La2InGa3Al4 (#38), uniaxial ε_[001] = +1.6%, ε_⊥ = 0 / SevenNet-l3i5 (machine-learned potential) / lowest optical phonon at the zone centre (negative if imaginary) 39.73 cm⁻¹
Ba3Al2MoO9 (#164), P = 2 GPa / GGA-PBEsol / lowest optical phonon at the zone centre (negative if imaginary) 115.4 cm⁻¹
GdZn2Al2 (#139) / GGA-PBEsol / lowest optical phonon at the zone centre (negative if imaginary) 88.85 cm⁻¹
TaW2Ru (#216) / PET-OMat-S (machine-learned potential) / lowest optical phonon at the zone centre (negative if imaginary) 126.1 cm⁻¹
silver gallium telluride (#122), +1.5% (110) biaxial strain / r2SCAN meta-GGA / lowest optical phonon at the zone centre (negative if imaginary) 31.55 cm⁻¹
Zr2AlSiGe (#44) / PET-OMat-S (machine-learned potential) / lowest optical phonon at the zone centre (negative if imaginary) 90.53 cm⁻¹
YSi2 (P6/mmm), +2.4% shear strain between [0001] and [1-100] / r2SCAN meta-GGA / lowest optical phonon at the zone centre (negative if imaginary) 134.4 cm⁻¹
Si5GeSn4 (#119), P = 8 GPa / GFN1-xTB (tight binding) / lowest optical phonon at the zone centre (negative if imaginary) -63.78 cm⁻¹
KGeNO (Pmmn) / HSE06 hybrid DFT / lowest optical phonon at the zone centre (negative if imaginary) -399.3 cm⁻¹
RhAl3 (#223) / GGA-PBEsol / lowest optical phonon at the zone centre (negative if imaginary) 124.5 cm⁻¹ / electron-phonon coupling constant λ 0.135 / electrons' mean free path at 300 K 19.49 nm
K2Ag2ThS4 (#12), [100] axis strained uniaxially by -1.6% / HSE06 hybrid DFT / lowest optical phonon at the zone centre (negative if imaginary) 58.12 cm⁻¹
SrCu2O2 (#141) / SevenNet-l3i5 (machine-learned potential) / lowest optical phonon at the zone centre (negative if imaginary) 66.48 cm⁻¹
Be3ZnSe4 (#215), P = 10 GPa / GFN1-xTB (tight binding) / lowest optical phonon at the zone centre (negative if imaginary) 110.3 cm⁻¹
ScIn3GaN5 (#160) / PET-OMAD-S (machine-learned potential) / lowest optical phonon at the zone centre (negative if imaginary) 48.38 cm⁻¹
ZnAg3Zr4Bi4 (#107), at the lattice parameters of Mg3ZnZr4Bi4 / PET-OMat-S (machine-learned potential) / lowest optical phonon at the zone centre (negative if imaginary) 53.54 cm⁻¹
HgZn3S2Se2 (#38) / GGA-PBEsol / lowest optical phonon at the zone centre (negative if imaginary) 24.31 cm⁻¹ / mean lattice thermal conductivity at 300 K 3.161 W/(m K) / mean lattice thermal conductivity at 300 K with a single isotope of each element 3.249 W/(m K)